Calculated properties

α-cristobalite SiO2(101) with 4.9 single silanols per nm², C atom (in C4H10AlO4; bonded to H, O and 2 C) of the adsorbed product of the step O-AlMe(OiPr)* + O3 → O-Al(OiPr)(CH2-OOOH)* (earlier: AlMe2(OiPr) monomer binds at O-H and loses Me as CH4), coverage 0.61 per nm²
functional: HSE06 ΔSCF on r2SCAN+rVV10 geometries
remark: not checked against measurements; the product may have lower forms
shift in carbon 1s binding energy from that of carbon bonded to H, O and 2 C in an isolated AlMe2(OiPr) molecule: 0.00 eV